Simulation summary

## Sn$_3$Si$_5$Ge$_8$ (space group No. 25), Sb$_{\mathrm{Si}}$ defect (site 3 of 4), sublattice concentration 1/10
PET-OMat-S (machine-learned potential) results
substitutional energy: 0.39 eV

## GaAlSbAs (space group No. 160), Si$_{\mathrm{Sb}}$ defect, sublattice concentration 1/7
PET-MAD-S 1.6 (machine-learned potential) results
substitutional energy: 0.66 eV

## TaNbC (space group No. 156), P$_{\mathrm{C}}$ defect, sublattice concentration 1/9
SevenNet-l3i5 (machine-learned potential) results
substitutional energy: 1.03 eV

## Nb$_2$CP (space group No. 194), O$_{\mathrm{C}}$ defect, sublattice concentration 1/8
GGA-PBEsol results
substitutional energy: -1.18 eV

## In3GaP4 (space group P-43m), Pb substituting for Ga, 1 in 4
GGA-PBEsol results
substitutional energy: 1.72 eV

## Cd$_2$SSe (space group No. 115), I$_{\mathrm{S}}$ defect, doped at 1 in 8, biaxially strained by +3% in the (001) plane
MACE-MPA-0 (machine-learned potential) results
substitutional energy: 0.41 eV

## SnSiO$_4$ (space group No. 113), Bi$_{\mathrm{Sn}}$ defect, sublattice concentration 1/4
GGA-PBE results
remark: doubtful: it includes the strain energy of another functional's geometry
substitutional energy: 2.79 eV

## MoAl$_5$ (space group No. 182), Pb$_{\mathrm{Al}}$ defect (site 1 of 3), sublattice concentration 1/30
LDA results
remark: doubtful: it includes the strain energy of another functional's geometry
substitutional energy: 2.03 eV

## MgZnO$_2$ (space group No. 123), Sb$_{\mathrm{Mg}}$ defect, sublattice concentration 1/8
GGA-PBEsol results
substitutional energy: 6.79 eV

## SnSi2N4 (space group P21/m), B substituting for Si (site 2 of 2), 1 in 8
r²SCAN results
substitutional energy: 3.40 eV

## InGa$_2$N$_3$ (space group No. 156), Zn$_{\mathrm{Ga}}$ defect (site 3 of 4), sublattice concentration 1/12
PET-OMat-S (machine-learned potential) results
substitutional energy: 1.77 eV

## Cd₃SSeTe (space group P3m1), Ga-on-Cd substitution (site 6 of 6), substitution level 1/18
PET-OMat-S (machine-learned potential) results
substitutional energy: 0.74 eV

## HfVO$_4$ (space group No. 65), Ta$_{\mathrm{Hf}}$ defect, sublattice concentration 1/4
GGA-PBEsol results
remark: doubtful
substitutional energy: 1.25 eV

## C15 ZrV2 (space group Fd-3m), Hf substituting for Zr, 1 in 8
r²SCAN results
remark: doubtful: it includes the strain energy of another functional's geometry
substitutional energy: -0.09 eV

## Ga$_2$Al$_4$PAs$_5$ (space group No. 156), Te$_{\mathrm{As}}$ defect (site 5 of 5), sublattice concentration 1/15
GGA-PBE results
remark: doubtful: it includes the strain energy of another functional's geometry
substitutional energy: 1.02 eV

## HgMg4ZnS4Se2 (space group Cm), Bi substituting for S (site 1 of 4), 1 in 8
SevenNet-0 (machine-learned potential) results
substitutional energy: 2.51 eV

## LiPF$_6$ (space group No. 148), Nb$_{\mathrm{P}}$ defect, sublattice concentration 1/4
r²SCAN results
substitutional energy: -3.30 eV

## CdI2-type FeI$_2$, Cu$_{\mathrm{Fe}}$ defect, sublattice concentration 1/8
rev-vdW-DF2 results
substitutional energy: -0.23 eV

## Zr$_2$NbC$_2$N (space group No. 164), W$_{\mathrm{Nb}}$ defect, sublattice concentration 1/4
r²SCAN+SOC results
substitutional energy: 1.60 eV

## CdZnSeS (space group No. 25), P$_{\mathrm{S}}$ defect, sublattice concentration 1/8
GGA-PBE results
substitutional energy: 2.10 eV

## Nb$_2$TaCN$_2$ (space group No. 107), P$_{\mathrm{N}}$ defect (next to 2 Nb and 4 Ta), sublattice concentration 1/10
r²SCAN results
substitutional energy: 2.55 eV

## orthorhombic perovskite BaTiO$_3$, Pb$_{\mathrm{Ba}}$ defect, sublattice concentration 1/8
GGA-PBE results
remark: doubtful: it includes the strain energy of another functional's geometry
substitutional energy: 3.92 eV

## SnSi$_5$C$_6$ (space group No. 6), Ga$_{\mathrm{Si}}$ defect (site 1 of 5), sublattice concentration 1/10
PET-OMat-S (machine-learned potential) results
substitutional energy: 2.02 eV

## Sn$_5$GeSi$_{10}$ (space group No. 3), Ga$_{\mathrm{Sn}}$ defect (site 2 of 4), sublattice concentration 1/10
WC results
remark: doubtful: it includes the strain energy of another functional's geometry
substitutional energy: -0.04 eV

## TaNbO$_5$ (space group No. 25), Mo$_{\mathrm{Ta}}$ defect (7-fold site), sublattice concentration 1/4
GGA-PBE results
substitutional energy: 3.92 eV

## AuAg$_5$ (space group No. 164), Pd$_{\mathrm{Ag}}$ defect (site 2 of 3), sublattice concentration 1/20
GGA-PBEsol results
substitutional energy: -0.20 eV

## PtO (space group No. 131), Au$_{\mathrm{Pt}}$ defect, sublattice concentration 1/16
GGA-PBEsol results
remark: doubtful: it includes the strain energy of another functional's geometry
substitutional energy: 0.53 eV

## TaMoN2 (space group P3m1), Nb substituting for Mo (site 2 of 2), 1 in 8
GGA-PBEsol results
substitutional energy: -1.42 eV

## cubic Laves phase Mg$_2$La, Cd$_{\mathrm{Mg}}$ defect, sublattice concentration 1/16
PET-OMAD-S (machine-learned potential) results
substitutional energy: -0.57 eV

## Hf$_3$Zr$_2$S$_9$Se (space group No. 8), I$_{\mathrm{S}}$ defect (site 4 of 9), sublattice concentration 1/18
rVV10 results
substitutional energy: 0.86 eV

## zinc-blende CdS, Br$_{\mathrm{S}}$ defect, sublattice concentration 1/16
GGA-PBEsol results
remark: doubtful
substitutional energy: 0.75 eV

## spinel CdGa2O4 (space group Fd-3m), In substituting for Ga, 1 in 8
LDA results
remark: doubtful: it includes the strain energy of another functional's geometry
substitutional energy: 0.92 eV